Simulation summary

Within r2SCAN on r2SCAN+rVV10 geometries, a surface Si atom (bonded to 4 Ni and Si, and to C and Ni of the adsorbate; level with the adsorbate-free surface's top heavy atom) beside intact adsorbed Ni(CO)4 on clean (010)-oriented NiSi surface (Pnma convention, b shorter than a and c) (adsorbate coverage of 0.89 per nm²) (remark: the thin slab distorts; the surface is metastable, as it has a lower form; partly dissociated, with a bond stretched by over 18%; at best metastable, as a reacted form is lower) is found to have a ground-state q_Bader(Si) of 0.64 e and a Bader charge on core-ionised Si, counting the hole's positive charge of -0.16 e. Within rev-vdW-DF2, P (space group Cmce) (black phosphorus type (Cmce), cell edges a < c < b) is found to have a unit-cell edge length a of 3.330 Å, a b-axis length of 10.510 Å and a c-axis length of 4.356 Å. The band of the antisymmetric Si-O stretch of O bonded to two Si (one mode per cell) at the reacting site after the step O-H* + SiH3(NiPr2) → O-SiH3* + HNiPr2 on amorphous SiO2 with 4.1 OH per nm² (1.5 nm² cell) was studied in DFT (PBEsol) (remark: one small patch, and a learned potential made the glass; the product may have lower forms), where its mean length of the bonds involved in the stretch equals 1.629 Å. a free-standing (011) slab of polar orthorhombic (Pca21) HfO2 with 8 cation layers (polar axis: c, positive face: 1 × (O → N) per cell, negative face: 1 × (O → F) per cell, cell area: 37 Å²) was studied in HSE06 on r2SCAN+rVV10 geometries (remark: not checked against measurements; the bare film is only metastable), where its energy change from the bare film (per pair of charges put on the faces, taking up HF and NH3 and giving off H2O, negative if favorable) equals -0.105 eV and its ionisation potential shift relative to the clean slab (measured from the bulk valence band maximum, averaged over the two faces) equals 0.19 eV. An O atom (bonded to 1 Ga and 3 Zn; 3.83 Å from the defect) at interstitial H (charge +1; as a hydroxyl; nearest metals Zn at 2.4 Å, Zn at 2.5 Å, Zn at 2.6 Å, Zn at 2.6 Å and Ga at 2.8 Å) in amorphous Ga-Zn oxide (Ga:Zn = 1:5) was studied in DFT (r2SCAN) (remark: such values missed their lab check; a learned potential made the glass), where its NQCC C_Q for ¹⁷O equals -2.37 MHz and its quadrupole asymmetry parameter η equals 0.49. InAlP2:Si (P-4m2, [Si] = 3.4×10²⁰ cm⁻³, 3.12% of In sites) (neutral dopants arranged periodically in an ordered alloy, fixed undoped r2SCAN cell, without spin-orbit interaction) was studied in LAK on r2SCAN geometries (remark: the same calculation in HSE06 missed its lab check), where its calculated doping-induced band gap change between the host-like band edges equals -0.059 eV. The band of the scissor of NH2 bonded to Hf (mixed with the scissor of NH2 bonded to Hf and Si; 2 modes per cell) at the reacting site after the step N-H* + N-Hf(NH2)3* → (N)2Hf(NH2)2* + NH3 (earlier: HfCl4 binds at N-H and loses Cl as HCl, then NH3 replaces the grafted group's Cl with NH2, releasing HCl (three times)) on (0001)-oriented β-Si3N4 with 6.0 NH2 and 6.0 NH surface species per nm² (1.5 nm² surface cell) was studied in DFT (PBEsol) (remark: not checked against measurements; the product may have lower forms), where its infrared intensity I_⊥ (per cell, field perpendicular to the surface plane) equals 70 km/mol. An O atom (bonded to 2 In and 1 Ga; to 2 In and 2 Ga without the defect; 2.32 Å from the defect) at an O vacancy (charge +2; the missing O was bonded to 2 In and 2 Ga; nearest metals Ga at 2.2 Å, Ga at 2.3 Å, In at 2.3 Å, In at 2.4 Å and Ga at 3.6 Å) in amorphous In-Ga oxide (In:Ga = 3:1) was studied in HSE06 on r2SCAN geometries (remark: such values missed their lab check; a learned potential made the glass), where its NQCC C_Q for ¹⁷O equals 4.26 MHz. Within LAK ΔSCF on r2SCAN geometries, the nearest metal to an H on metal at an O vacancy holding one H (charge +1) in amorphous indium-zinc oxide (1:3 In:Zn) (remark: not checked against measurements; a learned potential made the glass; without the cell's charged background, about 0.2 eV higher per unit of positive charge; some sites aren't minima in HSE06; some sites include a lasting rearrangement of the glass) is found to have a mean Zn 2p core-level binding-energy shift over 20 Zn sites (relative to the Zn mean in the defect-free film) of 0.35 eV, a lowest shift in Zn 2p core-electron binding energy (ΔCEBE) among 20 zinc sites, measured from the zinc mean in the defect-free film of 0.02 eV and a maximum ΔE_B(Zn 2p) over 20 Zn-occupied sites, referenced to the mean for Zn in the defect-free film of 1.06 eV. An In atom (bonded to 6 O; 3.16 Å from the defect) at interstitial H (charge -1; as H on metal; nearest metals In at 1.8 Å, In at 1.9 Å, Zn at 2.6 Å, In at 3.2 Å and Zn at 3.5 Å) in amorphous indium-zinc oxide (2:1 In:Zn) was studied in DFT (r2SCAN) (remark: not checked against measurements; a learned potential made the glass; usually not the lowest form at this charge; without the cell's charged background, about 0.2 eV higher per unit of positive charge; with the core hole its sign may differ), where its initial-state In 1s core-level binding energy shift relative to the In average in the defect-free film equals -0.55 eV and its initial-state In 1s core-level binding energy shift relative to the same atom in the defect-free structure equals -0.29 eV. Vacancy-mediated migration of Os in Re (space group P6_3/mmc) (occupying the Re lattice site, associated with a missing Re atom) was studied in DFT (r2SCAN) (remark: this method missed its lab check on differences between solutes), where its diffusion activation energy at the equilibrium vacancy concentration equals 5.48 eV and its activation energy of diffusion at a fixed vacancy concentration equals 2.23 eV. Within harmonic transition-state theory on RPBE//rev-vdW-DF2, the reaction SiH2I* → SiH2* + I* on Mo(111) (remark: no saddle, as the path falls straight to the products; a reactant or product has no intact minimum) is found to have a log10 of the site-normalized backward rate constant in s⁻¹ at unit coverages, 300 °C of -3.5. the first transition state in the aqueous cleavage of the Si-Si bond of Si(OH)3-Si(SiH3)(GeH3)2 (a cluster model of SiGe) by OH⁻ (3 further explicit waters, etchant at 1 mol/L, associative path; at this point: Si-O forms and H transfer) was studied in B3LYP-D4/C-PCM, where its interatomic distance r(Si-Si) for the bond to the departing group equals 2.341 Å, its absolute value of the imaginary frequency equals 186 cm-1, its d(Si–O) of the forming bond equals 2.358 Å and its forming bond–leaving group bond angle equals 83 °. the [Ru(C3H4N2)2(H2O)4]2+ cation in aqueous media (octahedral, singlet, ligand bound by 2 ring N, protonated at ring N ×2; ligand, in any protonation state: imidazole) was studied in ωB97M-V/SMD//B3LYP-D4 with no outer waters, where its Ru IAO atomic charge equals 0.84 e, its mean intrinsic atomic orbital charge per imidazole ligand equals 0.26 e, its mean IAO fragment charge per aquo ligand equals 0.16 e and its intrinsic atomic orbital (IAO) charge of the most positive hydrogen equals 0.434 e. One He atom in La2Si2O7 glass (at one cell's bottleneck, in a ring of 3 La, 2 Si and 5 O atoms, centred 1.85 Å from the nearest atom of the undisturbed glass, closest contact He to O 2.20 Å, at the transition state) was studied in r2SCAN+rVV10 (remark: a learned potential made the glass), where its highest harmonic frequency from the guest-only partial Hessian equals 590 cm-1 and its 2nd highest harmonic frequency of the guest (host atoms fixed) equals 320 cm-1. Within r2SCAN+rVV10, polar o-HfO2 co-doped on the cation sublattice with Y (12.5%) and W (6.25%) (zero pressure, single Hf26Y4W2O64 SQS realization, lowest switching path found with all atoms free to move independently, 32 f.u.) (remark: the saddle is unconfirmed) is found to have a transition-state cell volume normalized per cation site of 34.22 Å³ and a calculated electronic band gap (at the transition state) of 2.97 eV. Within r2SCAN-D4//ωB97X-D3(BJ), the ligand redistribution NbBr5(g) + SiH(CH3)3(g) → NbHBr4(g) + SiBr(CH3)3(g) (remark: not checked against measurements) is found to have a ΔH‡(298 K) relative to separated reactants on the singlet surface of 43.1 kJ mol⁻¹. heavily manganese-doped 3C-SiC (F-43m, doping concentration 1.5×10²¹ cm⁻³, 3.12% C-site substitution) (neutral dopant superlattice, lattice fixed at the undoped r2SCAN value, C_s site, without SOC) was studied in LAK on r2SCAN geometries (remark: not checked against measurements), where its calculated E_g (undoped host) equals 2.134 eV. Within ωB97M-V//ωB97X-D3(BJ), the gas-phase dissociation Ir(iPr-amd)(C2H4)⁺ → Ir(C2H4) + iPr-amd⁺ (rearranged) (iPr-amd: N,N'-diisopropylacetamidinato) (remark: not checked against measurements) is found to have a ΔE of dissociation at 0 K of 3.16 eV. Within ωB97X-D3(BJ), the entrance-channel complex of the gas-phase Ta(CH3)3Cl2 + Si2H6 → Ta(SiH3)(CH3)2Cl2 + SiH3CH3 silylation (singlet state) is found to have a tantalum–carbon distance for the bond that the reaction cleaves of 2.14 Å, a Mayer bond order of the reaction's scissile Ta–C bond of 1.11, an interatomic distance for the Si–Si bond that undergoes cleavage of 2.33 Å, a MBO(Si–Si), bond broken by the reaction of 0.94, a Ta-Si bond distance (bond that forms during the reaction) of 4.24 Å and a Mayer bond order of the Ta–Si bond formed in the reaction of 0.04. Interstitial Ag in NiSi2 (space group Fm-3m) was studied in DFT (r2SCAN) (remark: not checked against measurements; it pushes an atom of Si off its site), where its Ag defect formation energy (reference: elemental bulk Ag) equals 4.66 eV. The band of the Ru-F stretch of F bonded to Ru and W (mixed with the skeletal bend at W bonded to five F and three Ru; one mode per cell) at the reacting site after the step WF6 → WF5* + F* on bare Ru(0001) (1.0 nm² cell) was studied in DFT (PBEsol) (remark: not checked against measurements; the product may have lower forms), where its infrared intensity I_⊥ (per cell, field perpendicular to the surface plane) equals 3.4 km/mol. Within r2SCAN+rVV10, o-HfO2 (Pca2_1) anion-codoped with N (3.12% of the anion sites) and H (3.12% of the anion sites) (unclamped Hf32O60N2H2 supercell, homogeneous polarization inversion that interconverts the polar and nonpolar layers) (remark: not checked against measurements; another path to the same state is lower) is found to have an activation barrier for ferroelectric switching of 114.8 meV per formula unit. Within hybrid DFT (HSE06), a Cr substitutional on Sc in ordered Sc0.125Al0.875N (space group Cm) (atomically ordered alloy) (remark: less sure for a partly filled d or f shell; a charge may not be stable; the host's gap may be too narrow; this method missed its lab check) is found to have a trap depth E_c − E_t (-1/-2) of 0.17 eV. Within hybrid DFT (HSE06), H_i defect in amorphous In-Hf-Zn oxide, cation ratio In:Hf:Zn = 3:1:2 (145-atom cell, configuration 2, Fermi energy at the conduction band edge, ½H2 reference) (remark: a learned potential made the glass; not checked against measurements) is found to have a formation energy E^f[X^q] of the lowest-energy site, q = +1 of -0.78 eV, an E_form at the most stable site (q = -1, hydride only for q = -1) of 0.65 eV and a lowest formation energy over all sites for a hydroxyl next to two trapped electrons at charge -1 of 0.52 eV. Within r2SCAN with half a core hole, an O atom (neighbours In at 2.08 Å (which has 6 O), In at 2.13 Å (5 O), In at 2.14 Å (6 O)) in amorphous InGaZnO_x (In/Ga/Zn molar ratio 2/3/1) (pristine, quenched model 1, 1 eV broadening, energies calibrated against the measured ZnO peak) (remark: such values missed their lab check; a learned potential made the glass) is found to have an E_onset (O K-edge, σ = 0.25 Mb) of 530.94 eV, a centroid energy of the O K-edge absorption spectrum between 528 and 548 eV of 538.34 eV, an O K-edge XAS peak position (1st of 3 peaks) of 532.7 eV, an energy of the 2nd of 3 peaks in the O K-edge XANES of 535.9 eV and an O K-edge absorption peak energy (3rd of 3 peaks) of 538.2 eV. The reaction O(surface) + Br2(g) → 2 Br(surface) + 1/2 O2(g) on initially clean bixbyite Y2O3(111) with 0.5 O atoms per nm² each replaced by 2 Br (1.94 nm² supercell) was studied in HSE06//r2SCAN+rVV10 (remark: not checked against measurements), where its integral reaction energy at this coverage, averaged from zero coverage equals -2.20 eV. the gas-phase abstraction MoH2(EtCp)2 + OH → MoH2(cyclo[C(CHCH3)CHCHCHCH])(EtCp) + H2O was studied in PW6B95-D3(BJ)//ωB97X-D3(BJ) (remark: the same calculation in ωB97M-V missed its lab check on activation energies), where its doublet TS enthalpy relative to isolated reactants (T = 298 K) equals -47.1 kJ mol⁻¹. Within PBEsol + harmonic transition-state theory on rescaled r2SCAN geometries and vibrations, I(i) diffusion in TaN (space group P-62m) (I on the N site with that atom kicked out in the ground state, along the fastest diffusion direction, [001], at 1 bar I2, assuming a dilute solution and no compound formation) (remark: not checked against measurements; the small cell strains the interstitial, raising its energy; the small cell strains the saddle, raising its energy; one saddle of the network is mostly a move of host atoms, with an assumed prefactor; a lower path may have been missed) is found to have a base-10 logarithm of the permeability in atoms per meter per second at 100 °C of -195.7, a base-10 logarithm of the permeability in atoms per meter per second at 400 °C of -101.1 and a base-10 logarithm of the permeability in atoms per meter per second at 800 °C of -57.2. A F substitutional on As in zinc blende GaAs (net spin moment: 0 μB for charge +2, 1 μB for charge +1) was studied in DFT (r2SCAN) (remark: one charge is never the lowest (negative U); such barriers missed their lab check, and real ones can be far lower), where its classical barrier for electron capture at charge state +2 (configuration-coordinate diagram) equals 0.06 eV, its Marcus activation energy for electron capture by the defect in charge state +2 equals 0.00 eV, its E_b,p (classical, CC diagram, q = +1 before capture) equals 0.00 eV and its Marcus barrier for valence-band hole capture by the +1 charge state equals 0.00 eV. S on O's site in β-Ga2O3 (space group C2/m) (charge +1, spin 1/2, on the O site with 3 Ga at a mean 1.91 Å, about C1 symmetry) was studied in PBEsol on HSE06 geometries (remark: this charge is never the stable one), where its integrated spin density summed over all Ga sites equals 0.03 electrons, its integrated spin density summed over all O sites equals 0.49 electrons and its integrated spin density summed over all S sites equals 0.47 electrons. An O atom (of a hydroxyl; neighbours In at 2.10 Å (which has 6 O), In at 2.11 Å (5 O), In at 2.25 Å (6 O); H at 0.991 Å; 0.99 Å from the defect) at interstitial H (charge +1; as a hydroxyl; nearest metals In at 2.3 Å, In at 2.6 Å, In at 2.7 Å, In at 2.9 Å and In at 3.3 Å) in amorphous InGaZnO_x (In/Ga/Zn molar ratio 3/1/1) (1 eV broadening, energies calibrated against the measured ZnO peak) was studied in LAK with a full core hole on r2SCAN geometries (remark: such values missed their lab check; a learned potential made the glass; includes a lasting rearrangement of the glass), where its E_onset (O K-edge, σ = 0.25 Mb) equals 533.66 eV, its centroid energy of the O K-edge absorption spectrum between 528 and 548 eV equals 539.85 eV, its O K-edge XAS peak position (1st of 3 peaks) equals 536.2 eV, its energy of the 2nd of 3 peaks in the O K-edge XANES equals 539.3 eV and its O K-edge absorption peak energy (3rd of 3 peaks) equals 541.4 eV.